| formula | symmetry | functional | result |
|---|---|---|---|
| Re₄Si₇ | P4̄c2 | DFT-r2SCAN | net magnetic moment μ 0.00 μB per atom |
| Ruddlesden–Popper Sr₃V₂O₇ | - | r²SCAN+U | shear modulus G 77 GPa; Young's modulus of elasticity 197 GPa |